{"formula": "CrGeMoO6", "sg": "P42nm", "xc": "HSE", "electronic permittivity": 5.72, "refractive index": 2.39, "birefringence": 0.161, "reflectance below the gap": 0.168, "electronic polarisability [Å³ per formula unit]": 13.3}
{"formula": "MnGa2TeO8", "sg": "Cmmm", "xc": "r2SCAN+U", "rms displacement at 298 K (Mn, a) [Å]": 0.051, "rms displacement at 298 K (Mn, b) [Å]": 0.057, "rms displacement at 298 K (Mn, c) [Å]": 0.047, "rms displacement at 298 K (Ga, a) [Å]": 0.059, "rms displacement at 298 K (Ga, b) [Å]": 0.074, "rms displacement at 298 K (Ga, c) [Å]": 0.050}
{"formula": "CaLaFeSnO6", "sg": "Pc", "xc": "r2SCAN+U and HSE06", "elastic constant (C11) [GPa]": 281, "elastic constant (C12) [GPa]": 124, "elastic constant (C13) [GPa]": 123, "elastic constant (C22) [GPa]": 267, "elastic constant (C23) [GPa]": 116, "elastic constant (C33) [GPa]": 271}
{"formula": "In2SeS2", "sg": "I41md", "xc": "r2SCAN+rVV10 and r2SCAN", "largest longitudinal e [C/m²]": 0.17, "largest longitudinal d [pC/N]": 6.9, "largest shear d [pC/N]": 11.5, "size of hydrostatic d [pC/N]": 2.5, "largest longitudinal g [mV m/N]": 113, "largest thickness coupling k2 [%]": 1.1}
{"formula": "HgGeS", "sg": "Pmmn", "xc": "r2SCAN+rVV10", "percent change of axes for 1 percent of volume (a)": 0.13, "percent change of axes for 1 percent of volume (b)": 0.24, "percent change of axes for 1 percent of volume (c)": 0.63}
{"formula": "Ca2CoTeO6", "sg": "P21/c", "case": "at 600 K", "xc": "r2SCAN+U", "cubic forces at classical thermal displacements percent of harmonic": 20, "four phonon percent of heat carrying phonons scattering": 15, "tunnelling percent of conductivity": 24}
{"formula": "CaFe2O4-type MgAl2O4", "case": "T = 600 K", "xc": "r²SCAN", "cubic forces at classical thermal displacements percent of harmonic": 15, "four phonon percent of heat carrying phonons scattering": 16, "tunnelling percent of conductivity": 30}
{"formula": "La2PdGa12 intermetallic", "sg": "P4/nbm", "xc": "r²SCAN", "remark": "has imaginary modes", "most imaginary phonon frequency [cm-1]": -32, "highest phonon frequency [cm-1]": 248}
{"formula": "W2N", "sg": "P63/mmc", "xc": "PBEsol + spin-orbit coupling", "plasma energy [eV]": 4.8, "root mean square Fermi speed [×10⁶ m/s]": 0.45, "coupling weighted logarithmic mean phonon energy [meV]": 22, "coupling weighted root mean square phonon energy [meV]": 31, "lambda times mean square phonon energy [meV²]": 460, "phonon energy below which half of lambda lies [meV]": 20}
{"formula": "BaAgAuSnSe4", "sg": "C2", "xc": "r2SCAN+rVV10", "energy above hull [meV/atom]": 13, "cohesive energy [eV/atom]": 3.77, "density [g/cm³]": 6.41, "formation energy with spin-orbit coupling [eV/atom]": -0.824}
{"formula": "In2Se3", "sg": "P-3m1", "case": "holes", "xc": "HSE06 + spin-orbit coupling", "Seebeck coefficient at 600 K (doping 1e+18 per cm³) [μV/K]": 281, "Seebeck coefficient at 600 K (doping 1e+19 per cm³) [μV/K]": 543, "Seebeck coefficient at 600 K (doping 1e+20 per cm³) [μV/K]": 354, "Seebeck coefficient at 600 K (doping 1e+21 per cm³) [μV/K]": 163}
{"formula": "lithium uranium oxide (LiU3O8)", "sg": "Amm2", "xc": "r2SCAN+U", "rms displacement at 298 K (O, a) [Å]": 0.103, "rms displacement at 298 K (O, b) [Å]": 0.096, "rms displacement at 298 K (O, c) [Å]": 0.095}